Calculated properties

ScKSe2 (P-3m1) was studied in DD-RSH-CAM, where its calculated smallest direct gap equals 3.330 eV.